First-principles data

With PBE0-D3(BJ)//ωB97X-D3(BJ), we obtain for the gas-phase dissociative electron attachment e⁻ + RhCp(N2) → RhCp⁻ + N2 (remark: not checked against measurements; a ground state's spin is unsure) a thermochemical threshold E$_{th}$(0 K) of 0.29 eV.

With r2SCAN-D4//ωB97X-D3(BJ), we obtain for the gas-phase dissociative ionization e⁻ + Mg(OMe) → Mg + OCH3⁺ (rearranged) + 2 e⁻ (remark: not checked against measurements) a thermochemical threshold E$_{th}$(0 K) of 10.01 eV.

Calculations on the gas-phase dissociative electron attachment e⁻ + B(OEt)3 → B(OEt)2 + OEt⁻ with r2SCAN-D4//ωB97X-D3(BJ) (remark: not checked against measurements) yield a thermochemical threshold E$_{th}$(0 K) of 3.89 eV.

Calculations on the gas-phase ion-pair formation e⁻ + TiPhCl3 → TiPhCl2⁺ (rearranged) + Cl⁻ + e⁻ with B2GP-PLYP-D3(BJ)//ωB97X-D3(BJ) (remark: not checked against measurements) yield a thermochemical threshold E$_{th}$(0 K) of 8.16 eV.

Calculations on the gas-phase dissociative electron attachment e⁻ + SiPhCl2 → SiCl2 + Ph⁻ with ωB97M-V//ωB97X-D3(BJ) (remark: not checked against measurements) yield a thermochemical threshold E$_{th}$(0 K) of 1.21 eV.

With ωB97M-V//ωB97X-D3(BJ), we obtain for the gas-phase dissociative ionization e⁻ + GaMe2(NCO) → GaMe(NCO) + CH3⁺ + 2 e⁻ (remark: not checked against measurements) a thermochemical threshold E$_{th}$(0 K) of 12.96 eV.

Calculations on the gas-phase dissociative ionization e⁻ + Mo(MeCp)(CO)2(NO) → Mo(CO)2(NO)⁺ + MeCp + 2 e⁻ with B2GP-PLYP-D3(BJ)//ωB97X-D3(BJ) (remark: not checked against measurements) yield a thermochemical threshold E$_{th}$(0 K) of 12.08 eV.

Calculations on the gas-phase ion-pair formation e⁻ + Co(MeCp)H → Co(MeCp)⁺ + H⁻ + e⁻ with r2SCAN-D4//ωB97X-D3(BJ) (remark: not checked against measurements) yield a thermochemical threshold E$_{th}$(0 K) of 8.91 eV.

Calculations on the gas-phase dissociative ionization e⁻ + Sn(CH2tBu)Cl3 → SnCl3⁺ + CH2tBu + 2 e⁻ with ωB97M-V//ωB97X-D3(BJ) (remark: not checked against measurements) yield a thermochemical threshold E$_{th}$(0 K) of 11.58 eV.

With B2GP-PLYP-D3(BJ)//ωB97X-D3(BJ), we obtain for the gas-phase ion-pair formation e⁻ + TeCl(SH) → TeCl⁺ + SH⁻ + e⁻ (remark: not checked against measurements) a thermochemical threshold E$_{th}$(0 K) of 8.81 eV.

With ωB97M-V//ωB97X-D3(BJ), we obtain for the gas-phase dissociative electron attachment e⁻ + GeMe2(OMe)2 → GeMe2(OMe) + OCH3⁻ (remark: not checked against measurements) a thermochemical threshold E$_{th}$(0 K) of 2.54 eV.

With ωB97M-V//ωB97X-D3(BJ), we obtain for the gas-phase dissociative electron attachment e⁻ + GeCl3(acac) → GeCl3 + acac⁻ (acac: acetylacetonato) (remark: not checked against measurements) a thermochemical threshold E$_{th}$(0 K) of 0.26 eV.